DFT results

GGA-PBEsol gives In$_{3}$GaS$_{4}$ in Pm, No. 6 a volume of 22 Å³ per atom. DFT-LDA predicts that Li$_{3}$InCo$_{2}$O$_{6}$ in C2/m, No. 12 has a mean electron effective mass of 1.73 electron masses. GGA-PBE predicts that Li$_{2}$Au$_{3}$Sn in C2/m, No. 12 has a volume of 18 Å³ per atom. r²SCAN gives a Mn substitutional on Li (site 2 of 3) in Li$_{6}$O$_{2}$ClBr in P4/mmm, No. 123 (1 in 18) a lattice constant c of 7.810 Å, a mean distance from the doped site to its 2 nearest neighbours of 1.922 Å and a change in volume per atom of 3.750 %. r²SCAN predicts that PtNiGeSi in P21/m (remark: doubtful: it includes the strain energy of another functional's geometry) has a formation energy of -0.5 eV per atom. WC gives a Hg substitutional on In in H$_{2}$InCrO$_{4}$ in Pm, No. 6 (1 in 4) (remark: doubtful: it includes the strain energy of another functional's geometry) a substitution energy of 3.0 eV. GGA-PBEsol gives the (11$\bar{2}$0) surface of InGaNSb in R3m, No. 160 (7.7 Å film) a surface energy of 0.3 J/m². PET-OMat-S (machine-learned potential) gives a Co substitutional on Cu (site 1 of 2) in Cu$_{2}$ZnHfS$_{4}$ in I$\bar{4}$, No. 82 (1 in 8) a substitution energy of 0.8 eV.